Computed values

At the hybrid DFT (HSE06) level, the complex formed by a nitrogen interstitial and substitutional scandium on the gallium site in wurtzite GaN (space group P63mc) (charge +2, spin 1/2, about Cs symmetry, nucleus: Sc with 6 N at 2.02 to 2.40 Å, part of the defect, 2.36 Å from the atom with the most spin) (remark: not checked against measurements) shows a nuclear quadrupole coupling constant of ⁴⁵Sc of -46.9 MHz and a η_EFG of 0.00.
According to hybrid DFT (HSE06), an added F atom (bonded to 3 Ga at 2.19 Å; 1.6 Å into the GaN from the interface at the Ga face (0001) of GaN) at an N vacancy with added F (charge +2; 1.6 Å into the GaN from the interface at the Ga face (0001) of GaN) in a stack of pseudomorphic Al0.25Ga0.75N/GaN(0001) (remark: one small model of the interface; the alloy is an ordered stand-in) has a ground-state IAO charge of F of -0.44 e.